Al-doped Si with a dopant concentration of 9×10¹⁴/cm³ and +0.36% strain | VASP (r²SCAN) (remark: the next with an even envelope) | level spacing ΔE (ground to next level): 26.6 meV